Simulation summary

* Si dangling bond (backed by three Si) with added Cl near the interface of nitrided SiO2 on Si(001), 1.4 Å from interface 1 on the Si side: r²SCAN (remark: one site in one model; shallow levels aren't counted; a lower structure may be missing) stable charge across the gap of Si 0.00 e
* alpha-Al2O3 (space group R-3c), C on O's site, charge +2: r²SCAN Bader charge of O (mean over 3 atoms 2.8 Å from the defect's centre) -1.67 e, Bader charge of O (mean over 2 atoms 2.9 Å from the defect's centre) -1.67 e, Bader charge of Al (one atom 3.0 Å from the defect's centre) 2.51 e, Bader charge of O (one atom 3.2 Å from the defect's centre) -1.67 e, Bader charge of O (one atom 3.7 Å from the defect's centre) -1.68 e, Bader charge of O (one atom 4.3 Å from the defect's centre) -1.67 e
* ZrO$_{2}$:Ca (Pca2₁, 3.12% cation-site substitution, 1.56% of O sites vacant for charge balance), cell and ions relaxed to zero stress, single Zr$_{31}$CaO$_{63}$ SQS cell: r²SCAN mean static permittivity (at fixed strain) 25.9, static permittivity along the long axis a (at fixed strain) 21.8, static permittivity along b (at fixed strain) 27.3, static permittivity along the polar axis c (at fixed strain) 28.5
* decomposition of adsorbed Al(CH$_{3}$CH(CH$_{2}$)CH$_{3}$)I to surface-bound Al(CH$_{3}$CH(CH$_{2}$)CH$_{3}$) and an adsorbed iodine atom on the Al/Sc-terminated (111) surface of Al$_{3}$Sc: rev-vdW-DF2 (remark: this method missed its lab check) activation barrier from the adsorbed reactant 0.08 eV
* amorphous La$_{2}$Si$_{2}$O$_{7}$ network, reaction La-O + HF → La-F + H-O of one molecule with one La-O bond, at one 2.45 Å bond picked as typical, with the attacked La bonded to 7 O, and the leaving O to 1 Si and 2 La at angles of 97° and 145° to the bond, before the molecule comes: r2SCAN+rVV10 (remark: a learned potential made the glass) Bader charge of the attacked La 2.22 e, Bader charge of the leaving O -1.55 e
* θ-CuAl$_{2}$ (101)[010] STGB containing Sn substituted for Al, areal solute density 1.08 atoms/nm²: PBEsol + Landauer transport (remark: the same calculation in r2SCAN missed its lab check on pure metals' clean boundaries; a lower structure of the clean boundary exists; may not be converged) specific resistance added to the clean boundary's 0.021 fΩ m², specific resistance 0.658 fΩ m², mean electron reflection probability 40.0 %, Landauer conductance per area 0.6072 ×10¹⁵ S/m²
* ZrO$_{2}$:Al (Pca2₁, 6.25% cation-site substitution, 1.56% of O sites vacant for charge balance), (001) film, ε$_{xx}$ = ε$_{yy}$ = -1%, single SQS cell (Zr$_{30}$Al$_{2}$O$_{63}$): r²SCAN (remark: not checked against measurements) mean static permittivity (at fixed strain) 29.4, static permittivity normal to the film (at fixed strain) 39.5, mean optical permittivity 4.92, static permittivity along the long axis a (at fixed strain) 21.0, static permittivity along b (at fixed strain) 27.7, static permittivity along the polar axis c (at fixed strain) 39.5
* gaseous GaFI2, name: fluorodiiodogallium: ωB97M-V//ωB97X-D3(BJ) I 5p share of the extra electron's orbital in the relaxed anion 35 %, Ga 4s share of the extra electron's orbital in the relaxed anion 34 %, Ga 4p share of the extra electron's orbital in the relaxed anion 19 %, F 2p share of the extra electron's orbital in the relaxed anion 5 %, share of the extra electron's orbital in the relaxed anion that lies outside the free atoms' occupied shells 7 %, root-mean-square radius of the extra electron's orbital in the relaxed anion 2.3 Å
* gaseous HfH2Cl⁺, singlet, cation of: chlorodihydridohafnium: ωB97X-D3(BJ) zero-point energy 0.352 eV
* ZB Al$_{0.67}$Sc$_{0.33}$N containing germanium dopants on 6.25% of cation sites and compensating cation vacancies at a site fraction of 2.08%, cell and ions relaxed to zero stress, single Al$_{28}$Sc$_{16}$Ge$_{3}$N$_{48}$ SQS cell: HSE06 on r2SCAN+rVV10 geometries (remark: not checked against measurements) highest filled level relative to the wurtzite phase's (aligned at the anions) 0.22 eV, lowest empty level relative to the wurtzite phase's (aligned at the anions) -0.62 eV
* CH on Zn/Ir(111) at an Zn precoverage of 15.5 atoms/nm², 1.03 nm² surface supercell: optB88-vdW//rev-vdW-DF2 (remark: the same calculation in rev-vdW-DF2 missed its lab check on clean surfaces) formation energy (against CH4(g) and H2(g)) 2.75 eV, change in adsorption energy from the clean surface (positive if weaker) 2.27 eV
* amorphous In-Zn oxide (In:Zn = 2:1), O atom (bonded to 1 In and 3 Zn; 3.24 Å from the defect) at an O vacancy (charge +2; the missing O was bonded to 3 In; nearest metals In at 2.2 Å, In at 2.4 Å, In at 2.6 Å, In at 3.2 Å and Zn at 3.3 Å): r²SCAN (remark: such values missed their lab check; a learned potential made the glass) quadrupole coupling C_Q of ¹⁷O 1.68 MHz, field-gradient asymmetry η 0.13
* cyclic CH(SiCl)CHCHCHCH adsorbed on Si-terminated NiSi$_{2}$(111): rev-vdW-DF2 (remark: this method missed its lab check) formation energy (against HCl(g), SiH4(g), CH4(g) and H2(g)) 3.98 eV
* (001)-oriented CuCl$_{2}$ surface, reaction Cu(dmae)2* → Cu vacancy + Cu(dmae)2(g) (dmae = 2-dimethylaminoethoxide) at a top Cu atom (originally bonded to 4 Cl), surface unit cell of 1.67 nm²: HSE06-D3(BJ)//r2SCAN+rVV10 (remark: not checked against measurements; a ligand is more a radical than an anion; a lower magnetic state may exist; a state may be metastable; its electronic state is in doubt) desorption energy of the etch product 2.61 eV
* gas-phase reaction [Li(OtBu)]2 → 2 Li(OtBu): CCSD(T)//PBE0-D3(BJ) (remark: not checked against measurements) dissociation enthalpy at 298 K 240.1 kJ/mol
* gaseous GaMe2(OtBu), name: (tert-butoxo)dimethylgallium: ωB97M-V//ωB97X-D3(BJ) (remark: the ion is at best metastable) share of the extra electron's orbital in the relaxed anion that lies outside the free atoms' occupied shells 12 %, root-mean-square radius of the extra electron's orbital in the relaxed anion 2.3 Å
* cubic BAs (space group F$\bar{4}$3m), Sb atom occupying a B lattice site, defect conc. 1E20/cm³, charge 0: HSE06 (partly with r2SCAN force constants) + T-matrix and Boltzmann transport (remark: the same calculation in r2SCAN missed its lab check; rough, as its electronic state depends on the k-points; rough, as an atom is too loosely held to be harmonic; the force constants are rough) mean phonon-defect scattering rate from the force-constant change alone (1.5 THz) 400 ns⁻¹, mean phonon-defect scattering rate from the force-constant change alone (2 THz) 17 ns⁻¹, mean phonon-defect scattering rate from the force-constant change alone (3 THz) 79 ns⁻¹, mean phonon-defect scattering rate from the force-constant change alone (4 THz) 66 ns⁻¹, mean phonon-defect scattering rate from the force-constant change alone (6 THz) 71 ns⁻¹, mean phonon-defect scattering rate from the force-constant change alone (8 THz) 67 ns⁻¹
* Cu adsorbed on free-standing single-layer 2H-MoSe$_{2}$: r2SCAN+rVV10 (remark: such values missed their lab check) transition level above valence band (+1/0) 0.95 eV, transition level below conduction band (+1/0) 0.62 eV, transition level relative to the vacuum level (+1/0) -4.63 eV, transition level above valence band (0/-1) 1.92 eV, transition level below conduction band (0/-1) -0.35 eV, transition level relative to the vacuum level (0/-1) -3.66 eV
* TiSi (titanium silicide) (space group Pnma), Si-site vacancy: r²SCAN (remark: not checked against measurements; uses lower magnetic states in which it wasn't relaxed) migration volume (along c) 7.8 Å³, Vineyard attempt frequency (along c) 18 THz, magnitude of the saddle's imaginary frequency (along c) 4.6 THz
* zinc-blende SiGe, interstitial H atom paired with a Ga atom occupying a Si lattice site, ordered phase of the alloy, minimum-energy defect configuration at each q: DD-r2SCAN (remark: the pair may not be bound; not checked against measurements) lowest principal value of the elastic dipole (positive if it expands the crystal) (charge -2, Fermi level at the valence band top) 1.8 eV, middle principal value of the elastic dipole (positive if it expands the crystal) (charge -2, Fermi level at the valence band top) 3.7 eV, highest principal value of the elastic dipole (positive if it expands the crystal) (charge -2, Fermi level at the valence band top) 3.8 eV
* Si(111) with a single hydrogen atom chemisorbed on each first-layer silicon atom, etch step (*Si)GeF3 + HCl(g) → *SiH + GeClF3(g) (HCl breaking the last Ge-Si back bond), 1.15 nm² supercell: r2SCAN+rVV10 (remark: not checked against measurements) adsorption energy before reaction (negative if bound) -0.26 eV, reaction energy (from the separated reactants to the separated products) 0.21 eV, reaction energy (from the separated reactants to the adsorbed products, before desorption) -0.02 eV, desorption energy of the gaseous product 0.23 eV
* α-cristobalite SiO2(101) with 4.9 single silanols per nm², band of the bend of OH bonded to Si (mixed with the Si-O stretch of OH bonded to Si; the lower in wavenumber of 2 such; one mode per cell) at the reacting site after the step Hf-O-H* + SiCl4 → Hf-O-SiCl3* + HCl (earlier: HfCl4 binds at O-H and loses Cl as HCl, then H2O replaces the grafted group's Cl with OH, releasing HCl (three times)), 1.6 nm² cell: PBEsol (remark: such values missed their lab check in r2SCAN+rVV10; the product may have lower forms) harmonic wavenumber 930 cm-1
* gas-phase dissociation GaMe2(GeH3)⁺ → GaMe(GeH3) + CH3⁺: ωB97M-V//ωB97X-D3(BJ) (remark: not checked against measurements) dissociation energy at 0 K 4.75 eV
* free-standing (101) slab of polar orthorhombic (Pca21) HfO$_{2}$ with 8 cation layers, polar axis c, with 1 × (O²⁻ added on the positive face and O²⁻ taken off on the negative face) per 36 Å² cell: r2SCAN+rVV10 (remark: not checked against measurements; includes the effect of the field from its faces' net charge) excess energy per surface area (mean of both faces, relative to the crystal) 2.228 J/m², energy relative to the bulk monoclinic (P21/c) phase 677.4 meV per cation, energy change from the bare film (per pair of charges put on the faces, negative if favorable) -0.644 eV
* cubic SrTiO3 (space group Pm-3m), Si on O's site, with the pure elements as reservoirs: HSE06 (remark: the perfect host is probably unstable at 0 K; an unsure finite-size correction; not checked against measurements) formation energy with Fermi level in mid gap 0.11 eV, most stable charge with Fermi level in mid gap 6 e, formation energy with Fermi level at valence band top (charge +6) -9.88 eV
* clean TiN (100) facet, reaction HfCl4 → HfCl3* + Cl* at a full inhibitor layer of acetylacetone (enol) (bound by Hacac → C5H7O2* + ½ H2; 3.4 per nm²), less one molecule per cell,, 1.78 nm² slab cell, gas phase at 10 Pa: transition-state theory on r2SCAN+rVV10 (remark: not checked against measurements; from a constrained structure, not a true saddle; the rate leaves out the wait in a deeper state, so may be far too fast; the top may be a constrained point on the way into the layer; with estimated vibrations) log10 of the net rate per site in s⁻¹, ignoring competing reactions (150 °C) 4.2, log10 of the net rate per site in s⁻¹, ignoring competing reactions (250 °C) 4.1, log10 of the net rate per site in s⁻¹, ignoring competing reactions (350 °C) 4.1
* clean copper (111) surface, ordered monolayer of the amine C4H11N (R-NH2 → RNH2*, R = butyl): r2SCAN+rVV10 on rev-vdW-DF2 geometries (remark: not checked against measurements; a small difference, which magnifies errors) reaction energy per added molecule (on going from 3.64 to 4.55 per nm², negative if favourable) -0.6 eV
* B2 AlRu, Ga atom occupying a Ru lattice site: r²SCAN (remark: not checked against measurements) relaxation volume 2.8 Å³, slope of the formation energy with tensile biaxial strain in the (001) plane -41 meV/%, slope of the formation energy with tensile strain under uniaxial stress along [100] -14 meV/%
* wurtzite-type AlN, no applied stress or strain: HSE06 static permittivity perpendicular to c (at fixed strain) 7.72, static permittivity along c (at fixed strain) 9.15
* cubic In$_{2}$O$_{3}$, O-site vacancy, total magnetization (μB): 0 for q = +2, 1 for q = +1: r²SCAN (remark: one charge would lose its carrier to a band; such energies were too low in their lab check) vertical photoionization energy (electron release from charge +1) 0.40 eV
* an isolated pair of neutral Ge and Pb atoms, lowest electronic state found, relative to the separate atoms: scalar-relativistic Hartree-Fock (remark: not checked against measurements; lacks spin-orbit coupling, which matters here) interaction energy (1.8 Å apart) 7.191 eV, interaction energy (2 Å apart) 2.486 eV, interaction energy (2.2 Å apart) 0.390 eV, interaction energy (2.4 Å apart) -0.570 eV
* Ge dangling bond back-bonded to three O atoms near the GeO$_{2}$/Ge(001) interface, 3.7 Å into the amorphous GeO2 from interface 2, total charge 0, reaction: Ge• + HCl → Ge-Cl + H: r²SCAN (remark: one path at one site in one model; the released atom ends up bonded, not free; an end point may not be fully relaxed; not checked against measurements) reaction energy from separated reactants to separated products 1.12 eV